Within PET-MAD-S 1.6+D3(BJ) (machine-learned potential), C<sub>20</sub>H<sub>12</sub>As<sub>4</sub>S<sub>4</sub> (C2/c) is found to have a G<sub>VRH</sub> of 5.50 GPa, a Young's modulus E in the Hill approximation of 14.04 GPa and a polycrystalline Poisson's ratio ν (Hill average) of 0.276.
In1 Lu1 O3 (R3c) (on the lattice of LuBiO3) was studied in MACE-MPA-0 (machine-learned potential), where its G<sub>VRH</sub> equals 47.08 GPa, its Young's modulus E in the Hill approximation equals 116.0 GPa, its stiffness matrix element C11 equals 150.7 GPa, its stiffness matrix element C12 equals 54.65 GPa, its stiffness matrix element C13 equals 25.47 GPa and its stiffness matrix element C33 equals 140.1 GPa.
Within PET-MAD-S 1.6 (machine-learned potential), Ge1 Pb10 Sn3 (R3m) is found to have a G<sub>VRH</sub> of 12.77 GPa, a Young's modulus E in the Hill approximation of 34.15 GPa, a stiffness matrix element C11 of 55.14 GPa, a stiffness matrix element C12 of 26.99 GPa, a stiffness matrix element C13 of 23.16 GPa and a stiffness matrix element C33 of 58.26 GPa.
Ag1 Cu3 (Pmm2) was studied in SevenNet-l3i5 (machine-learned potential), where its G<sub>VRH</sub> equals 31.40 GPa, its Young's modulus E in the Hill approximation equals 86.94 GPa, its polycrystalline Poisson's ratio ν (Hill average) equals 0.384, its polycrystalline P-wave velocity equals 4.259 km s⁻¹, its polycrystalline transverse sound velocity equals 1.846 km s⁻¹ and its Debye characteristic temperature from elastic data equals 261.1 K.
Within SevenNet-l3i5 (machine-learned potential), Ag1 Al6 Co5 (Cmmm) is found to have a G<sub>VRH</sub> of 59.50 GPa, a Young's modulus E in the Hill approximation of 159.2 GPa, a polycrystalline Poisson's ratio ν (Hill average) of 0.338, a polycrystalline P-wave velocity of 6.202 km s⁻¹, a polycrystalline transverse sound velocity of 3.069 km s⁻¹ and a Debye characteristic temperature from elastic data of 443.5 K.
Within SevenNet-0 (machine-learned potential), As1 Hg1 P1 Sr2 (Cmc2<sub>1</sub>) (remark: doubtful: it relaxed to a cell whose proportions differ from the given one's by over 8%) is found to have a G<sub>VRH</sub> of 15.71 GPa, a Young's modulus E in the Hill approximation of 40.43 GPa, a polycrystalline Poisson's ratio ν (Hill average) of 0.287, a polycrystalline P-wave velocity of 3.088 km s⁻¹, a polycrystalline transverse sound velocity of 1.689 km s⁻¹ and a Debye characteristic temperature from elastic data of 182.4 K.
Within PET-OMAD-S+D3(BJ) (machine-learned potential), Ga2 P1 Sb1 (Pmc2<sub>1</sub>) (on the lattice of Ga2AsP) is found to have a G<sub>VRH</sub> of 31.90 GPa, a Young's modulus E in the Hill approximation of 87.46 GPa, a polycrystalline Poisson's ratio ν (Hill average) of 0.371, a polycrystalline P-wave velocity of 5.150 km s⁻¹, a polycrystalline transverse sound velocity of 2.333 km s⁻¹ and a Debye characteristic temperature from elastic data of 285.2 K.
Sc2Au (I4/mmm) was studied in PET-OMat-S (machine-learned potential), where its G<sub>VRH</sub> equals 25.19 GPa, its Young's modulus E in the Hill approximation equals 67.49 GPa, its stiffness matrix element C11 equals 110.3 GPa, its stiffness matrix element C12 equals 53.09 GPa, its stiffness matrix element C13 equals 64.93 GPa and its stiffness matrix element C33 equals 68.09 GPa.
Within SevenNet-0 (machine-learned potential), Ga3 Mo2 Si1 (Fdd2) (remark: doubtful: it relaxed to a cell whose proportions differ from the given one's by over 8%) is found to have a G<sub>VRH</sub> of 26.66 GPa, a Young's modulus E in the Hill approximation of 73.42 GPa, a polycrystalline Poisson's ratio ν (Hill average) of 0.377, a polycrystalline P-wave velocity of 4.274 km s⁻¹, a polycrystalline transverse sound velocity of 1.900 km s⁻¹ and a Debye characteristic temperature from elastic data of 252.9 K.
Ge1 N4 Si1 Zn2 (I-4) was studied in PET-OMAD-S (machine-learned potential), where its G<sub>VRH</sub> equals 103.9 GPa, its Young's modulus E in the Hill approximation equals 263.3 GPa, its stiffness matrix element C11 equals 278.1 GPa, its stiffness matrix element C12 equals 142.6 GPa, its stiffness matrix element C13 equals 148.6 GPa and its stiffness matrix element C33 equals 264.1 GPa.
Al2 Li2 S6 Si1 (Cc) was studied in SevenNet-0 (machine-learned potential), where its G<sub>VRH</sub> equals 15.53 GPa, its Young's modulus E in the Hill approximation equals 39.01 GPa, its polycrystalline Poisson's ratio ν (Hill average) equals 0.256, its polycrystalline P-wave velocity equals 4.825 km s⁻¹, its polycrystalline transverse sound velocity equals 2.763 km s⁻¹ and its Debye characteristic temperature from elastic data equals 329.2 K.
Within Stillinger-Weber (force field), Cd1 Hg4 Se5 (I-4) is found to have a G<sub>VRH</sub> of 20.95 GPa, a Young's modulus E in the Hill approximation of 55.41 GPa, a stiffness matrix element C11 of 76.51 GPa, a stiffness matrix element C12 of 38.12 GPa, a stiffness matrix element C13 of 41.33 GPa and a stiffness matrix element C33 of 73.31 GPa.